Computed values

[r2SCAN meta-GGA] amorphous InGaZnO4 of low density (5.53 g/cm³), O atom (bonded to 2 In, 1 Ga and 1 Zn; 3.61 Å from the defect) at an O vacancy (charge +2; the missing O was bonded to 2 In and 1 Ga; nearest metals In at 2.4 Å, In at 2.5 Å, Ga at 2.9 Å, Ga at 3.0 Å and Zn at 3.1 Å) (remark: not checked against measurements; a learned potential made the glass; without the cell's charged background, about 0.2 eV higher per unit of positive charge; with the core hole its sign may differ): initial-state O 1s binding-energy shift (relative to its element's mean in the defect-free film) = 0.55 eV, initial-state O 1s binding-energy shift (relative to the same atom without the defect) = 0.05 eV